Computed values

With DFT-PBE, we obtain for Ta<sub>3</sub>SbO<sub>10</sub> [Pm] a direction-averaged hole mass m<sub>h</sub> (harmonic mean) of 2.258 m0.
With DFT-PBEsol, we obtain for Cd3ZnTe4 [P3m1] a direction-averaged hole mass m<sub>h</sub> (harmonic mean) of 0.173 m0.
With rev-vdW-DF2, we obtain for SnGeSe<sub>2</sub> [Pmc2<sub>1</sub>] (+1.5% biaxial strain in the (001) plane) a direction-averaged hole mass m<sub>h</sub> (harmonic mean) of 0.428 m0, an energy difference ΔE with respect to the unstrained lattice of 2.675 meV/atom and a direction-averaged in-plane stress σ<sub>ip</sub> (positive for tension) of 1.149 GPa.
Calculations on NbVMoO8 [Cm] with DFT (r2SCAN) yield a direction-averaged hole mass m<sub>h</sub> (harmonic mean) of 2.081 m0.
With DFT-PBE, we obtain for SiGe [Pmm2] (-1.5% biaxial strain in the (001) plane) (remark: doubtful: the gap is so narrow that the bands may be inverted) a direction-averaged hole mass m<sub>h</sub> (harmonic mean) of 0.138 m0.
With rSCAN, we obtain for AlNbO4 [P-4m2] (remark: doubtful) a direction-averaged hole mass m<sub>h</sub> (harmonic mean) of 1.085 m0.
With rSCAN, we obtain for a 2D sheet of MgI<sub>2</sub> a direction-averaged hole mass m<sub>h</sub> (harmonic mean) of 0.637 m0.
With DFT (r2SCAN), we obtain for HfAl<sub>2</sub>BaO<sub>6</sub> [P4/mmm] (at 7.5 GPa) (remark: doubtful) a direction-averaged hole mass m<sub>h</sub> (harmonic mean) of 2.079 m0.
With mBJ, we obtain for cubic ZrBaO<sub>3</sub> [Pm-3m] (remark: doubtful) a direction-averaged hole mass m<sub>h</sub> (harmonic mean) of 1.517 m0.
Calculations on ZnCdSn2O6 [R3] with DFT-PBE yield a direction-averaged hole mass m<sub>h</sub> (harmonic mean) of 2.628 m0.
With DFT-PBE, we obtain for a 2D sheet of GaIn<sub>3</sub>S<sub>4</sub> (-0.5% biaxial strain in its plane) a direction-averaged hole mass m<sub>h</sub> (harmonic mean) of 3.286 m0.
With SCAN, we obtain for a 2D sheet of GeBi<sub>2</sub>Te<sub>4</sub> a direction-averaged hole mass m<sub>h</sub> (harmonic mean) of 0.452 m0.
Calculations on SnGa<sub>2</sub>CaO<sub>6</sub> [R-3] (at 3 GPa) with DFT-PBEsol (remark: doubtful) yield a direction-averaged hole mass m<sub>h</sub> (harmonic mean) of 1.853 m0.
With DFT (r2SCAN), we obtain for Ti<sub>2</sub>ZrPb<sub>3</sub>O<sub>9</sub> [Pm] (+3% shear strain between [100] and [010]) (remark: doubtful) a direction-averaged hole mass m<sub>h</sub> (harmonic mean) of 0.562 m0.
With DFT-PBE, we obtain for SrAl2ZrO6 [Imm2] (at 6 GPa) (remark: doubtful) a direction-averaged hole mass m<sub>h</sub> (harmonic mean) of 1.374 m0.
Calculations on a 2D sheet of Ge<sub>2</sub>S<sub>3</sub>Se with DFT-PBE (remark: doubtful: the gap is so narrow that the bands may be inverted) yield a direction-averaged hole mass m<sub>h</sub> (harmonic mean) of 0.352 m0.
Calculations on V<sub>2</sub>MgO<sub>6</sub> [C2/m] (at 2 GPa) with DFT-PBEsol yield a direction-averaged hole mass m<sub>h</sub> (harmonic mean) of 1.841 m0.
Calculations on Al<sub>2</sub>LuLaO<sub>6</sub> [R32] with DFT-PBEsol yield a direction-averaged hole mass m<sub>h</sub> (harmonic mean) of 0.919 m0.
With DFT-PBE, we obtain for AgCuBr<sub>2</sub> [R3m] a direction-averaged hole mass m<sub>h</sub> (harmonic mean) of 0.488 m0.
With AM05, we obtain for Zn<sub>2</sub>CdTe<sub>3</sub> [C222] (remark: doubtful: the gap is so narrow that the bands may be inverted) a direction-averaged hole mass m<sub>h</sub> (harmonic mean) of 0.259 m0.
With DFT-PBE, we obtain for Cd<sub>4</sub>SSe<sub>2</sub>Te [Pm] (+1.5% uniaxial strain along [010], other dimensions held) (remark: doubtful: the gap is so narrow that the bands may be inverted) a direction-averaged hole mass m<sub>h</sub> (harmonic mean) of 0.141 m0.
Calculations on GaNaSe<sub>2</sub> [I-42d] with DFT-PBEsol yield a direction-averaged hole mass m<sub>h</sub> (harmonic mean) of 0.446 m0, an elastic stiffness constant C<sub>11</sub> of 63.49 GPa, an elastic stiffness constant C<sub>12</sub> of 25.23 GPa, an elastic stiffness constant C<sub>13</sub> of 25.80 GPa and an elastic stiffness constant C<sub>33</sub> of 24.23 GPa.
With DFT (LDA), we obtain for orthorhombic ZnGeN<sub>2</sub> a direction-averaged hole mass m<sub>h</sub> (harmonic mean) of 0.493 m0.
Calculations on SnMg<sub>2</sub>GeN<sub>4</sub> [Pc] with DFT-PBEsol yield a direction-averaged hole mass m<sub>h</sub> (harmonic mean) of 0.487 m0.
Calculations on InSc<sub>3</sub>N<sub>4</sub> [Cmmm] (-2.4% biaxial strain in the (001) plane) with DFT-PBEsol yield a direction-averaged hole mass m<sub>h</sub> (harmonic mean) of 0.382 m0, an energy difference ΔE with respect to the unstrained lattice of 19.52 meV/atom and a direction-averaged in-plane stress σ<sub>ip</sub> (positive for tension) of -11.72 GPa.
With rev-vdW-DF2, we obtain for ZrHf<sub>3</sub>S<sub>8</sub> [C2/m] (+3% uniaxial strain along [001]) a direction-averaged hole mass m<sub>h</sub> (harmonic mean) of 0.651 m0, an energy difference ΔE with respect to the unstrained lattice of 8.383 meV/atom and an axial stress under uniaxial loading (tensile positive) of 4.096 GPa.
With GFN1-xTB (tight binding), we obtain for GeSi<sub>11</sub> [P-4m2] (+1.2% biaxial strain in the (001) plane) a direction-averaged hole mass m<sub>h</sub> (harmonic mean) of 0.302 m0, an energy difference ΔE with respect to the unstrained lattice of 2.510 meV/atom and a direction-averaged in-plane stress σ<sub>ip</sub> (positive for tension) of 1.487 GPa.
With DFT (r2SCAN), we obtain for SnSiO<sub>4</sub> [Pmma] (remark: doubtful) a direction-averaged hole mass m<sub>h</sub> (harmonic mean) of 1.638 m0.
With DFT (LDA), we obtain for Y<sub>2</sub>GaN<sub>3</sub> [P3m1] a direction-averaged hole mass m<sub>h</sub> (harmonic mean) of 2.227 m0.
Calculations on Hf<sub>3</sub>SiO<sub>8</sub> [Immm] with DFT (r2SCAN) yield a direction-averaged hole mass m<sub>h</sub> (harmonic mean) of 1.714 m0.
Calculations on scheelite-type NaO<sub>4</sub>I (-1.5% biaxial strain in the (001) plane) with GLLB-SC (remark: doubtful) yield a direction-averaged hole mass m<sub>h</sub> (harmonic mean) of 9.049 m0.
Calculations on w-AlN with GLLB-SC yield a direction-averaged hole mass m<sub>h</sub> (harmonic mean) of 0.741 m0.